First-principles data

Compound  Case  Theory  Remark  Result
Pd single atom on pristine 1H-phase MoSe₂ monolayer, free-standing  at the site where it adsorbs  r2SCAN+rVV10  this method missed its lab check  distance from the sheet's mid-plane 2.91 Å
one Co atom on free-standing graphene with a 555-777 divacancy  at the energy maximum along the penetration reaction coordinate  r2SCAN+rVV10  -  distance from the sheet's mid-plane 0.07 Å; Bader charge of Co 0.68 e; shortest Co-C distance 1.70 Å; deformation energy of the sheet 5.95 eV
single Mo atom on free-standing graphene with a V4 pore formed by removing a C atom together with its three nearest neighbours, 6 rim atoms each capped by one H  at the site where it adsorbs  r2SCAN+rVV10  this method missed its lab check  distance from the sheet's mid-plane 0.89 Å
Sb single atom + V_S(top) + V_S(bottom), same column, in free-standing 1H-WS₂ monolayer  at the site where it adsorbs  r2SCAN+rVV10  this method missed its lab check  distance from the sheet's mid-plane 2.22 Å
one Rh atom on free-standing pristine monolayer MoS₂ in the 1H phase, under 4% biaxial tension  at the site where it adsorbs  r2SCAN+rVV10  this method missed its lab check  distance from the sheet's mid-plane 2.64 Å
Ru single atom on pristine 1H-phase WS₂ monolayer, free-standing  at the site where it adsorbs  r2SCAN+rVV10  this method missed its lab check  distance from the sheet's mid-plane 2.72 Å
one Re atom on substrate-free monolayer 1H-MoS₂ with a Mo-centred vacancy complex that includes all six S neighbours, three from each face  at the energy maximum along the penetration reaction coordinate  r2SCAN+rVV10  -  distance from the sheet's mid-plane 0.16 Å; Bader charge of Re -0.04 e; Hirshfeld moment of Re 0.64 μB; net spin moment 1 μB; shortest Re-S distance 2.24 Å; shortest Re-Mo distance 2.52 Å
single Ru adatom on free-standing pristine monolayer h-BN under 6% biaxial tensile strain  at the energy maximum along the penetration reaction coordinate  r2SCAN+rVV10  -  distance from the sheet's mid-plane 0.11 Å; Bader charge of Ru 0.30 e; Hirshfeld moment of Ru 1.50 μB; net spin moment 2 μB; shortest Ru-B distance 1.91 Å; shortest Ru-N distance 1.95 Å
one Ni atom adsorbed on 2% biaxially tensile-strained free-standing pristine graphene  at the energy maximum along the penetration reaction coordinate  r2SCAN+rVV10  -  distance from the sheet's mid-plane 0.20 Å; Bader charge of Ni 0.64 e; Hirshfeld moment of Ni 0.00 μB; net spin moment 0 μB; shortest Ni-C distance 1.73 Å; deformation energy of the sheet 10.27 eV
lone hafnium adatom on suspended monolayer 1H-MoS₂ with a molybdenum monovacancy  at the site where it adsorbs  r2SCAN+rVV10  this method missed its lab check  distance from the sheet's mid-plane 0.00 Å
Ti single atom + V_Se(top) + V_Se(bottom), nearest pair, in free-standing 1T-PtSe₂ monolayer  at the site where it adsorbs  r2SCAN+rVV10  this method missed its lab check  distance from the sheet's mid-plane 1.14 Å
one Al atom on free-standing graphene with a divacancy whose 4 rim atoms are replaced by N  where it lands  r2SCAN+rVV10  this method missed its lab check  distance from the sheet's mid-plane 0.02 Å